DFT results

| crystal | space group | case | functional | remark | 3D migration barrier [eV] | highest saddle-point energy for solute jumps, relative to the most stable solute–vacancy pair [eV] |
|---|---|---|---|---|---|---|
| cubic zirconium monocarbide (ZrC) | Fm$\bar{3}$m | vacancy-assisted Sb migration, on Zr's site, paired with a vacancy of Zr | RPBE on r²SCAN geometries | not checked against measurements; a lower path may be missing; activation energies built on it missed their lab check | 5.08 | 3.19 |